Crystal	Case	Method	Remark	Si-Cl separation at the saddle point (bond formed in the reaction) [angstrom]	Si-Si interatomic distance at the saddle point, a bond the reaction breaks [angstrom]	Lower bound on the imaginary frequency of the first-order saddle point [cm-1]
(111) surface of silicon with one Cl atop every top-layer Si atom	etch step (*Si)3SiCl + Cl(g) → (*Si)2SiCl2 + *Si• (Cl• breaking the Si-Si back bond), lateral cell area of 1.15 nm²	r2SCAN+rVV10	its electronic state is in doubt; the etchant has already bound at the start; the saddle may be that of another motion	2.41	2.41	102